Calculated properties

formula; space group; system; theory; remark; activation energy of diffusion at a fixed vacancy concentration [eV]
IrO2 (iridium oxide); P42/mnm; vacancy-mediated migration of copper, on Ir's site, paired with a vacancy of Ir; RPBE on r2SCAN geometries; "the same calculation in r2SCAN missed its lab check; a structure wasn't relaxed in its final electronic state"; 3.96
NbN (niobium nitride); P-6m2; vacancy-mediated migration of ruthenium, on Nb's site, paired with a vacancy of Nb; optB86b-vdW on r2SCAN geometries; the same calculation in r2SCAN missed its lab check; 2.15
ZrN (zirconium nitride); Fm-3m; vacancy-mediated migration of titanium, on Zr's site, paired with a vacancy of Zr; optB86b-vdW on r2SCAN geometries; the same calculation in r2SCAN missed its lab check; 3.94
NiSi; Pnma; Li migration by the vacancy mechanism, on Si's site, paired with a vacancy of Si, axes b < a < c; RPBE on r2SCAN geometries; the same calculation in r2SCAN missed its lab check; 1.22
HfN (hafnium nitride); Fm-3m; vacancy-mediated migration of titanium, on Hf's site, paired with a vacancy of Hf; RPBE on r2SCAN geometries; the same calculation in r2SCAN missed its lab check; 3.82
Ti3SiC2; P63/mmc; vacancy-mediated migration of cobalt, on Si's site, paired with a vacancy of Si; optB86b-vdW on r2SCAN geometries; "the same calculation in r2SCAN missed its lab check; a lower path may be missing"; 0.73
Mo2N (molybdenum nitride); I41/amd; vacancy-mediated migration of tantalum, on Mo's site, paired with a vacancy of Mo; PBEsol on r2SCAN geometries; "the same calculation in r2SCAN missed its lab check; the host's order may not be its lowest; the perfect host can distort, which makes this less sure; a lower path may be missing"; 2.68
TiB2 (titanium boride); P6/mmm; vacancy-mediated migration of aluminum, on Ti's site, paired with a vacancy of Ti; PBEsol on r2SCAN geometries; "the same calculation in r2SCAN missed its lab check; may not be converged with the cell's size"; 5.71